Computed values

We ran r2SCAN meta-GGA on Sr₄Au₃Sn (space group Pmm2, no. 25) and found that its density of electronic states at ε_F is 0.65 per eV per atom.